First-principles data

| formula | space group | case | functional | calculated direct gap E_g,dir [eV] | experiment |
|---|---|---|---|---|---|
| lead cadmium sulfide (PbCd2S3) | Cc, no. 9 | ε_[010] = -1.2%, uniaxial | HSE06@PBE | 2.746 | - |
| HfSnGe2O8 | I-4 | -1.6% uniaxial strain along [001] | mBJ | 4.130 | - |
| In4Te2SeS | - | sheet | DFT-r2SCAN | 1.355 | - |
| Mo1 Se1 Te1 | P-6m2, no. 187 | (0001) in-plane biaxial strain of +0.5% | PBE+rVV10L | 0.661 | - |
| cubic diamond (C) | - | - | PBEsol0 | 7.655 | smallest direct gap = 7.02 eV (diamond, single crystal, 295 K, reflectance) |
| BiVO4 | P4/nbm | +1% biaxial strain in the (001) plane | DFT-HSE06 | 2.398 | - |
| Sr3Hf2O7 | I4/mmm | on the lattice of Sr3Ti2O7 | DFT-HSE06 | 5.621 | - |
| ordered TiPtGe0.5Si0.5 | R3m, no. 160 | (11-20) in-plane biaxial strain of +2%, no out-of-plane cell relaxation | PBE0 | 2.639 | - |
| magnesium zinc telluride (MgZn2Te3) | P3m1, no. 156 | - | DFT-PBEsol | 1.178 | - |
| vanadium rhenium sulfide (VReS4) | - | two-dimensional (2D) nanosheet, uniaxial strain ε_xx = +1.5%, x ∥ shortest lattice vector | DFT-HSE06 | 1.793 | - |
| ordered PbHf0.5Ti0.5O3 | I4mm, no. 107 | - | DFT-r2SCAN | 3.020 | - |
| aluminum chloride (AlCl3) | - | two-dimensional (2D) nanosheet, +2% in-plane biaxial strain | DFT (LDA) | 5.484 | - |